First-principles data

[GGA-PBEsol] ReTi2V9 (Cmmm), (010) biaxial strain, ε = +2%: density of states within about 0.4 eV of the Fermi level = 1.505 states/eV per atom, energy relative to the unstrained cell = 6.803 meV/atom, mean in-plane stress, positive in tension = 3.672 GPa
[HSE] Ag3BiS4 (I-42m): volume = 25 Å³/atom
[HSE] CdSiN2 (I-42d), -2.25% biaxial strain in the (001) plane, other dimensions held: computed smallest direct gap = 3.927 eV
[r²SCAN] RhV (Cmmm), (100) biaxial strain, ε = +1.5%: density of states within about 0.2 eV of the Fermi level = 0.534 states/eV per atom, mean Fermi velocity = 3.159 10⁵ m/s, energy relative to the unstrained cell = 6.736 meV/atom, mean in-plane stress, positive in tension = 5.348 GPa
[GGA-PBEsol] Ba2FeLi (R3m): largest spin moment on one atom = 2.582 μB
[r²SCAN] Cr2MoNb2Ta (Cmmm): lowest optical phonon at the zone centre (negative if imaginary) = 70.84 cm⁻¹
[r²SCAN+rVV10] AuLiSb2 (C2/m) (remark: doubtful: it includes the strain energy of another functional's geometry): energy of formation = -0.2 eV/atom
[PBEsol+SOC] LuMn2O6 (P-31m): net moment = 0.6 μB/atom